Q: What does LDA give for SrNaN (I4mm, no. 107)?
A: The formation energy from the elements is 0.07 eV per atom.

Task: estimate the r2SCAN result for ScZr2PdCu2Al3 (Amm2, no. 38).
Answer: electrical resistivity at 300 K 45.4 micro-ohm cm

Task: estimate the LDA result for Na2MnSnCl6 (R3).
Answer: magnetic moment per atom 0.50 μB per atom

Task: estimate the TASK result for ZrSn2S2Se4 (P3m1).
Answer: hole effective mass (harmonic mean over directions) 0.654 m_e